Calculated properties

Bi2Sb4SeTe8 (Cm), +3.6% biaxial strain in the (001) plane by r2SCAN+D3(BJ) => strain energy 17.80 meV atom⁻¹, mean in-plane stress (negative in compression) 2.304 GPa
C2H8ClNOSn (P-1) by PBEsol+D3(BJ) => calculated direct band gap 3.481 eV
ZnAl2C (R-3m) by vdW-DF3-opt2 => DOS within ~0.2 eV of EF 0.250 states/eV per atom, mean Fermi speed 5.702 10⁵ m/s
HfPtCuIn (F-43m) by PBEsol (remark: without LO-TO splitting) => highest Γ-point phonon frequency 157 1/cm
V2ReAl (P42/mmc) by PET-OMat-S (machine-learned potential) => cell volume per atom 14.0 Å³/atom
Cd2LuSbO6 (C2/m) by PBEsol => strong optical absorption onset E_onset at 10 μm⁻¹ 3.379 eV, reflectance R at λ = 589 nm 16.70 %, refractive index at a wavelength of 589 nm 2.371, extinction coefficient κ (λ = 589 nm) 0.146, refractive index at a wavelength of 193 nm 2.491, extinction coefficient κ (λ = 193 nm) 0.715
LaCr4Se8 (R-3m), spins ferromagnetic by r2SCAN => a-axis length 7.294 Å, length of lattice vector c 20.72 Å, ρ_calc 5.108 g/cm³, average nearest-neighbour interatomic distance 2.552 Å
C4H4I2 (P-1) by r2SCAN+D4 (remark: doubtful) => harmonic mean of the directional hole effective masses 2.862 m0